First-principles data

Formula	Symmetry	Functional	Result
hexagonal Zn2IrSi	P63/mmc	r2SCAN	EFG Vzz (Zn) -2.62 ×10²¹ V/m²; Zn-site field-gradient asymmetry parameter 0.00; abs(CQ) for Zn 7.72 MHz; max. NQR freq. (Zn) 2.31 MHz; EFG Vzz (Si) 8.26 ×10²¹ V/m²; Si-site field-gradient asymmetry parameter 0.00
tetragonal MnRb3Cl7	P4/mbm	r2SCAN+U+rVV10	average QTAIM charge of Rb 0.88 e; average QTAIM charge of Mn 1.67 e; average QTAIM charge of Cl -0.61 e
tetragonal AgCa2Sb	P4/mmm	r2SCAN+rVV10	unscreened Drude plasma frequency ħω_p 2.94 eV; lowest unscreened intraband plasma energy over electric-field directions 2.64 eV; position of the lowest plasmon resonance 12.10 eV; negative of the ratio of the real to the imaginary part of the permittivity at 633 nm 0.14; solar-weighted absorptance of an optically thick sample 51 %; fraction of daylight transmitted by a 10-nm-thick film 40 %
monoclinic AgPd2Sc2	C2/c	r2SCAN	reflectance at a wavelength of 450 nm 40 %; reflectance at a wavelength of 550 nm 44 %; reflectance at a wavelength of 633 nm 50 %; reflectance at a wavelength of 650 nm 52 %
tetragonal Cu2LaCaO5	P4/mmm	HSE06	highest Cu on-site moment magnitude within atom-centered spheres 0.77 μB; highest O on-site moment magnitude within atom-centered spheres 0.40 μB
La3Ce2PuN6	C2/m	r2SCAN	N(EF) 0.55 per eV per atom
Pt2Te3	R-3m	r2SCAN+rVV10	ε″ (interband, 0.5 eV) 67; ε″ (interband, 0.75 eV) 59; ε″ (interband, 1 eV) 58; ε″ (interband, 1.25 eV) 44; ε″ (interband, 1.5 eV) 33; ε″ (interband, 2 eV) 29
cubic SnAgRh2	Fm-3m	r2SCAN	occupation n_4d per Rh atom 8.6; Rh 4d-band center vs. EF (occupied states) -2.04 eV; occupation n_4d per Ag atom 9.8; Ag 4d-band center vs. EF (occupied states) -4.63 eV; occupation n_5s per Sn atom 1.3; Sn 5s-band center vs. EF (occupied states) -8.21 eV
monoclinic Sn3CoLa3	C2/m	r2SCAN	occupation n_5s per Sn atom 1.4; Sn 5s-band center vs. EF (occupied states) -7.40 eV; occupation n_5p per Sn atom 2.9; Sn 5p-band center vs. EF (occupied states) -2.14 eV
hexagonal Ni6CaSb4	P-6m2	r2SCAN	plasma energy 3.69 eV; root-mean-square Fermi velocity 4.36 ×10⁵ m/s; ρλ 16.4 ×10⁻¹⁶ Ω m²; plasma frequency along the direction where it is lowest 3.43 eV; largest intraband plasma frequency 4.15 eV; ρ × λ (best axis) 13.0 ×10⁻¹⁶ Ω m²
monoclinic AmO2(H2AsO4)2·H2O	C2/c	r2SCAN+rVV10	occupation n_4s per As atom 0.6; centre of gravity of the occupied As 4s states with respect to the top of the valence band -8.76 eV; occupation n_4p per As atom 1.2; centre of gravity of the occupied As 4p states with respect to the top of the valence band -4.71 eV; occupation n_2p per O atom 4.8; centre of gravity of the occupied O 2p states with respect to the top of the valence band -2.57 eV
monoclinic ZrSc2Te4	C2/m	r2SCAN+rVV10	ε″ (interband, 3 eV) 10; ε″ (interband, 5 eV) 8.2